Calculated properties

La$_{2}$O$_{3}$(0001) (hexagonal phase, clean surface), surface O atom (bonded to 2 La, and to Hf of the adsorbate; 1.1 Å above the adsorbate-free surface's top heavy atom) beside the adsorbed product of the step Hf(NMe2)4 → Hf(NMe2)3* + NMe2*, coverage 0.83 per nm² by r²SCAN on r²SCAN+rVV10 geometries (remark: the product may have lower forms) → initial-state Bader charge of O (no core hole) -1.30 e
bare wurtzite ZnO(10-10), surface O atom (bonded to 3 Zn, and to Hf of the adsorbate; level with the adsorbate-free surface's top heavy atom) beside the adsorbed product of the step Hf(NEtMe)4 → Hf(NEtMe)3* + NEtMe*, coverage 0.75 per nm² by r²SCAN on r²SCAN+rVV10 geometries (remark: the product may have lower forms) → initial-state Bader charge of O (no core hole) -1.30 e, Bader charge of O with the core hole (hole charge included) -0.81 e
monoclinic ZrO$_{2}$, sulfur substitutional on oxygen (S$_{O}$), charge +2, on the O site with 3 Zr at 2.05 to 2.16 Å by DFT-r2SCAN → QTAIM charge of a single O atom 4.0 Å away from the defect centre -1.34 e, QTAIM charge of a single O atom 4.2 Å away from the defect centre -1.34 e, QTAIM charge of a single O atom 4.3 Å away from the defect centre -1.34 e, QTAIM charge of a single O atom 4.6 Å away from the defect centre -1.34 e
monoclinic HfO$_{2}$, bismuth substitutional on hafnium (Bi$_{Hf}$), charge +1 by DFT-r2SCAN → QTAIM charge of a single O atom 3.6 Å away from the defect centre -1.29 e, QTAIM charge of a single Hf atom 3.6 Å away from the defect centre 2.65 e, QTAIM charge of a single O atom 4.4 Å away from the defect centre -1.34 e